{"formula": "rock-salt AgF", "case": "spin-paired calculation", "xc": "DFT-r2SCAN", "density [g cm⁻³]": 7.07, "E_coh [eV per atom]": 3.01, "total DOS at the Fermi energy [per eV per atom]": 0.055, "observed": "AgF (Fm-3m): density = 7.076 g/cm³ (293 K), cohesive energy = 571 kJ/mol (heats of formation)"}
{"formula": "Ag₂₄FeP₇Te₃₂", "sg": "No. 1", "xc": "r2SCAN+rVV10", "density [g cm⁻³]": 6.24, "energy above the convex hull of competing phases [meV per atom]": 108, "E_coh [eV per atom]": 2.87, "total DOS at the Fermi energy [per eV per atom]": 0.10}
{"formula": "Lu8Y7MoO18(O2)7", "sg": "Cm", "xc": "DFT-r2SCAN", "density [g cm⁻³]": 7.36, "E_coh [eV per atom]": 6.42}
{"formula": "Nb2GeN", "sg": "P63/mmc", "xc": "DFT-r2SCAN", "density [g cm⁻³]": 8.01, "E_coh [eV per atom]": 6.13, "total DOS at the Fermi energy [per eV per atom]": 0.501}
{"formula": "zirconium nickel germanide ZrNiGe₂", "sg": "No. 129", "xc": "DFT-PBEsol", "density [g cm⁻³]": 7.77, "energy above the convex hull of competing phases [meV per atom]": 32, "total DOS at the Fermi energy [per eV per atom]": 0.61}
{"formula": "intermetallic ScCu₅", "sg": "No. 216", "xc": "DFT-r2SCAN", "density [g cm⁻³]": 7.62, "energy above the convex hull of competing phases [meV per atom]": -3, "E_coh [eV per atom]": 4.08, "total DOS at the Fermi energy [per eV per atom]": 0.58}
{"formula": "Mg7Cd16Zn8WSe32", "sg": "P1", "xc": "r2SCAN+rVV10", "density [g cm⁻³]": 5.16, "energy above the convex hull of competing phases [meV per atom]": 76, "E_coh [eV per atom]": 3.05, "total DOS at the Fermi energy [per eV per atom]": 0.00}
{"formula": "Mg3Rh3Ga", "sg": "Cmmm", "xc": "DFT (LDA)", "density [g cm⁻³]": 6.89, "total DOS at the Fermi energy [per eV per atom]": 0.30}
{"formula": "stannite Cu₂CdGeSe₄", "sg": "No. 121", "xc": "r2SCAN+rVV10", "density [g cm⁻³]": 5.73, "energy above the convex hull of competing phases [meV per atom]": 3, "E_coh [eV per atom]": 3.45, "observed": "density = 5.707 g/cm³ (stannite, 300 K, X-ray)"}
{"formula": "Y₅Ge₃N", "sg": "No. 193", "xc": "r2SCAN+rVV10", "density [g cm⁻³]": 5.77, "energy above the convex hull of competing phases [meV per atom]": 16, "E_coh [eV per atom]": 5.54, "total DOS at the Fermi energy [per eV per atom]": 0.10}
{"formula": "Be15FeS16", "sg": "I-43m", "xc": "DFT-r2SCAN", "density [g cm⁻³]": 2.47, "energy above the convex hull of competing phases [meV per atom]": 19, "E_coh [eV per atom]": 4.56}
{"formula": "intermetallic K₂InBi₂", "sg": "No. 12", "xc": "r2SCAN+rVV10", "density [g cm⁻³]": 5.59, "energy above the convex hull of competing phases [meV per atom]": 27, "E_coh [eV per atom]": 2.34, "total DOS at the Fermi energy [per eV per atom]": 0.29}
{"formula": "Y5Rh2Bi", "sg": "I4/mcm", "xc": "r2SCAN+rVV10", "density [g cm⁻³]": 7.00, "energy above the convex hull of competing phases [meV per atom]": 24, "E_coh [eV per atom]": 5.25, "total DOS at the Fermi energy [per eV per atom]": 0.89}
{"formula": "intermetallic FeCo₇", "sg": "No. 225", "xc": "r2SCAN+rVV10", "density [g cm⁻³]": 8.97, "energy above the convex hull of competing phases [meV per atom]": 43, "E_coh [eV per atom]": 4.99, "total DOS at the Fermi energy [per eV per atom]": 0.58}
{"formula": "Sr₇GeTa₃₂O₈₈", "sg": "No. 149", "xc": "DFT-r2SCAN", "density [g cm⁻³]": 7.82, "energy above the convex hull of competing phases [meV per atom]": 7, "E_coh [eV per atom]": 7.24}
{"formula": "intermetallic HfCuGa", "sg": "No. 194", "xc": "DFT-PBEsol", "density [g cm⁻³]": 11.00, "energy above the convex hull of competing phases [meV per atom]": 35, "total DOS at the Fermi energy [per eV per atom]": 0.73}
{"formula": "lithium strontium ruthenium oxide LiSr₃RuO₆", "sg": "No. 167", "xc": "DFT-r2SCAN", "density [g cm⁻³]": 5.21, "energy above the convex hull of competing phases [meV per atom]": -64, "E_coh [eV per atom]": 5.22}
{"formula": "intermetallic PdZn₃", "sg": "No. 221", "xc": "DFT-r2SCAN", "density [g cm⁻³]": 9.06, "energy above the convex hull of competing phases [meV per atom]": 22, "E_coh [eV per atom]": 2.48, "total DOS at the Fermi energy [per eV per atom]": 0.27}
{"formula": "Be₂PN₃", "sg": "No. 36", "xc": "DFT-r2SCAN", "density [g cm⁻³]": 3.23, "energy above the convex hull of competing phases [meV per atom]": -164, "E_coh [eV per atom]": 5.39}
{"formula": "CaMg₄Fe₃P₁₆O₄₈", "sg": "No. 2", "xc": "r2SCAN+U", "density [g cm⁻³]": 2.95, "energy above the convex hull of competing phases [meV per atom]": 9}
{"formula": "magnesium zinc telluride Mg₂ZnTe₃", "sg": "No. 36", "xc": "r2SCAN+rVV10", "density [g cm⁻³]": 4.35, "energy above the convex hull of competing phases [meV per atom]": 14, "E_coh [eV per atom]": 2.99}
{"formula": "AuAsSe", "sg": "No. 62", "xc": "r2SCAN+rVV10", "density [g cm⁻³]": 7.92, "energy above the convex hull of competing phases [meV per atom]": 160, "E_coh [eV per atom]": 3.14, "total DOS at the Fermi energy [per eV per atom]": 0.16}
{"formula": "PaCu2Ga2", "sg": "I4/mmm", "xc": "r2SCAN-L", "density [g cm⁻³]": 9.77}
{"formula": "intermetallic NiSn", "sg": "No. 194", "xc": "DFT-r2SCAN", "density [g cm⁻³]": 8.67, "E_coh [eV per atom]": 4.17, "total DOS at the Fermi energy [per eV per atom]": 0.481}
{"formula": "intermetallic Sc₄Pd₃In", "sg": "No. 229", "xc": "DFT-r2SCAN", "density [g cm⁻³]": 6.71, "energy above the convex hull of competing phases [meV per atom]": 68, "E_coh [eV per atom]": 4.61, "total DOS at the Fermi energy [per eV per atom]": 0.59}
{"formula": "Ba3MgSb2O9", "sg": "P63/mmc", "xc": "DFT-r2SCAN", "density [g cm⁻³]": 6.36, "energy above the convex hull of competing phases [meV per atom]": -65, "E_coh [eV per atom]": 5.10}
{"formula": "YTi2O5", "sg": "Pmn21", "xc": "r2SCAN+U", "density [g cm⁻³]": 4.30, "energy above the convex hull of competing phases [meV per atom]": 71}
{"formula": "Th2C2Te", "sg": "C2/c", "xc": "DFT-HSE06", "density [g cm⁻³]": 9.48, "energy above the convex hull of competing phases [meV per atom]": -76}
{"formula": "intermetallic Mg₅Hf₃", "sg": "No. 187", "xc": "DFT-r2SCAN", "density [g cm⁻³]": 6.09, "energy above the convex hull of competing phases [meV per atom]": 26, "E_coh [eV per atom]": 3.46, "total DOS at the Fermi energy [per eV per atom]": 0.47}
{"formula": "Ca3V4O13", "sg": "C2/c", "xc": "DFT-r2SCAN", "density [g cm⁻³]": 2.95, "energy above the convex hull of competing phases [meV per atom]": 38, "E_coh [eV per atom]": 5.98}
{"formula": "Ga5As3Te3", "sg": "Cm", "xc": "DFT-r2SCAN", "density [g cm⁻³]": 5.45, "energy above the convex hull of competing phases [meV per atom]": 29, "E_coh [eV per atom]": 3.09}
{"formula": "Hf4BN3", "sg": "Cmcm", "xc": "DFT-r2SCAN", "density [g cm⁻³]": 13.37, "energy above the convex hull of competing phases [meV per atom]": 51, "E_coh [eV per atom]": 7.37, "total DOS at the Fermi energy [per eV per atom]": 0.30}